Calculations on an ordered Cd0.2Zn0.8S0.8Te0.2(010) slab (R3m, No. 160) (4.0 Å thick) with DFT-PBE yield an ionization potential (IP) of 5.90 eV.
As measured, TiO2 (phase not stated) has an ionisation energy of 7.3 eV. With DFT-r2SCAN, we obtain for a TiO2-II(010) slab (Pbcn, No. 60) (11.2 Å thick) an ionization potential (IP) of 7.43 eV.
Calculations on a monoclinic AlNbO4(100) slab (17.4 Å thick) with HSE06@PBE yield an ionization potential (IP) of 8.92 eV.
Measurements on MgO (Fm-3m) find an ionisation energy of 6.7 eV (MIES). With DFT-PBEsol, we obtain for a rocksalt MgO(110) slab (9.0 Å thick) an ionization potential (IP) of 4.71 eV.
Calculations on a Sc2S2Se(100) slab (I-4m2, No. 119) (5.7 Å thick) with DFT-PBEsol yield an ionization potential (IP) of 5.33 eV.
With DFT-PBEsol, we obtain for an ordered Sn0.5Ge0.5O2(100) slab (Cmmm, No. 65) (9.7 Å thick) an ionization potential (IP) of 7.77 eV.
With DFT-PBE, we obtain for a two-dimensional crystal of ordered InBr0.5Cl0.5 (remark: doubtful) an ionization potential (IP) of 4.82 eV.
With DFT (LDA), we obtain for a two-dimensional crystal of HfSSe (P3m1, No. 156) (3 ML) (remark: doubtful) an ionization potential (IP) of 5.70 eV.
With PBE+D4, we obtain for an ordered Ba0.5Sr0.5FCl(110) slab (Imma, No. 74) (8.6 Å thick) an ionization potential (IP) of 6.50 eV.
With PBE+D3(BJ), we obtain for a two-dimensional crystal of PtAsBr (P3m1, No. 156) (4 ML) (remark: doubtful) an ionization potential (IP) of 4.15 eV.
Calculations on a w-BN(10-10) slab (11.0 Å thick) with HSE06@PBE yield an ionization potential (IP) of 7.29 eV.
As measured, SiO2 (amorphous) has an ionisation energy of 9.4 eV. Calculations on an α-cristobalite SiO2(001) slab (P43212, No. 96) (8.8 Å thick) with DFT (LDA) yield an ionization potential (IP) of 8.37 eV.
With TPSS, we obtain for a (110)-oriented film of Cs2PtBr6 (thickness ≈ 8 Å, indices referred to the ordered cell, I substituted for the outermost Br) an ionization potential (IP) of 5.81 eV.
With DFT (LDA), we obtain for an ordered AlP0.5Sb0.5(11-20) slab (P3m1, No. 156) (14.3 Å thick) an ionization potential (IP) of 4.92 eV.
With r²SCAN+D3(BJ), we obtain for a sheet of SnSeS (P1) (2 layers) (remark: doubtful) an ionization potential (IP) of 6.64 eV.
With DFT (LDA), we obtain for an ordered Hg0.5Zn0.5F2(100) slab (Cmmm, No. 65) (14.0 Å thick) an ionization potential (IP) of 8.13 eV.
With DFT-PBE, we obtain for a sheet of W2MoS3Se3 (remark: doubtful) an ionization potential (IP) of 5.32 eV.
With DFT-HSE06, we obtain for an ordered Hf0.5Ti0.5O2(001) slab (P2/c, No. 13) (10.2 Å thick) an ionization potential (IP) of 7.08 eV.
Calculations on a Sr2HfSnO6(100) slab (I4/m, No. 87) (11.5 Å thick) with DFT-HSE06 yield an ionization potential (IP) of 7.03 eV.
Calculations on a two-dimensional crystal of TiSnS4 with DFT-PBE yield an ionization potential (IP) of 6.42 eV.
With AM05, we obtain for the (100) surface of Ba2Mn2OSe2F2 (I4/mmm) (4.2 Å film) an ionization potential (IP) of 3.81 eV.
With DFT (LDA), we obtain for a ScZnAlO4(11-20) slab (R3m, No. 160) (4.8 Å thick) an ionization potential (IP) of 6.01 eV.
With HSE06@PBE, we obtain for a two-dimensional crystal of CdTeMoO6 (P-421m, No. 113) (2 ML) an ionization potential (IP) of 8.86 eV.
With DFT-r2SCAN, we obtain for the (111) surface of diamond cubic Si (Fd-3m) (18.9 Å film, hydrogen-capped) an ionization potential (IP) of 4.88 eV.